monoclinic H2S3SeV2 in Pm, monoclinic
functional: HSE06+D3(BJ)
remark: doubtful: it includes the strain energy of another functional's geometry
mixing energy relative to VSe2H and VS2H in the R3m structure: -0.327 meV/atom